First-principles data

PBE0@PBE run on monoclinic WMoS3Te in #6, 2D sheet, 2L finished: calculated E_g^dir = 1.881 eV
GGA-PBE run on hexagonal MoPb2 in #180, (0001) face, 7.6 Å thin film (remark: doubtful: it includes the strain energy of another functional's geometry) finished: surface formation energy = 0.65 J/m^2
r²SCAN run on monoclinic YSc2Al2GaN6 in #5 finished: E_form = -1.39 eV/atom
r²SCAN run on Sn2Si3Ge11 in Pm finished: crystallographic density D_x = 4.915 g/cm³, mean nearest-neighbor separation = 2.452 Å, a = 7.029 Å, length of lattice vector b = 4.048 Å, lattice parameter c = 13.31 Å, conventional unit-cell parameter β = 90.03 °
PET-OMAD-S (machine-learned potential) run on dhcp aluminum, germanium substitutional (site 1 of 2), (0001)-oriented, in-plane biaxial strain of +2%, 1 of 36 sites doped finished: substitution energy E_sub = 0.30 eV
PET-OMat-S (machine-learned potential) run on zinc-blende gallium antimonide, (110) face, 4.4 Å thin film finished: surface formation energy = 0.38 J/m^2
SevenNet-l3i5+D3(BJ) (machine-learned potential) run on Ge2SiP3 in Cm, sheet, 1 layer finished: E_form = 0.04 eV/atom
GGA-PBEsol run on TaMo3N4 in P-3m1, (10-10) surface, 7.4 Å film finished: work function φ = 4.63 eV
GGA-PBEsol run on monoclinic YSc4Al2N7 in #8 finished: effective mass of electrons = 0.27 mₑ
SCAN run on MgGeAs2 in Pna21, (010) surface, 8.4 Å film finished: CBM depth below vacuum = 4.18 eV
GGA-PBEsol run on galena (lead(II) sulfide) in #225, (001) face, 14.8 Å thin film finished: mean nearest-neighbor separation = 2.818 Å, vertical distance between the film's topmost and bottommost nuclei = 11.60 Å, shortest interatomic distance d_min = 2.780 Å
SCAN run on trigonal Ga2AlAsSb2 in #156, (11-20) face, 8.5 Å thin film finished: ionisation energy = 4.94 eV